Computed values

## Li₄NH (space group I4₁/a), ion: Li, by: vacancy, directions: 3
a search for hops corrected in HSE06 (with a learned potential, which alone relaxed some or all structures) results
HSE06 migration energy for three-dimensional vacancy-mediated Li diffusion: 0.37 eV